Calculated properties

the reaction CH3N(C)CH* → CH3NC* + CH* on Ru(0001) was studied in RPBE//rev-vdW-DF2, where its activation barrier relative to the adsorbed reactant equals 0.44 eV.
the reaction Mo((CH3)3CN)2(N(CH3)2)2* → Mo((CH3)3CN)2(N(CH3)2)* + N(CH3)2* on Mo(110) precovered with 9.1 NH per nm² (periodic surface cell of 1.75 square nanometres) was studied in r²SCAN+rVV10//rev-vdW-DF2 (remark: the same calculation in rev-vdW-DF2 missed its lab check on clean surfaces' barriers; it may split as it lands; the layer rearranges into a higher form than its reference, and a lower one may exist), where its activation barrier relative to the adsorbed reactant equals 0.48 eV.
Within rev-vdW-DF2, the reaction HCO* → CH* + O* on Rh(111) precovered with 7.9 O per nm² (1.01 nm² cell) (remark: this method missed its lab check on clean surfaces' barriers; the layer rearranges into a higher form than its reference, and a lower one may exist; the search may have missed a lower arrangement of the layer) is found to have an activation barrier relative to the adsorbed reactant of 1.87 eV, a reverse reaction barrier with respect to separately adsorbed products of 1.28 eV and a difference in gas-referenced transition-state energy between the covered and clean surfaces (covered − clean) of 1.54 eV.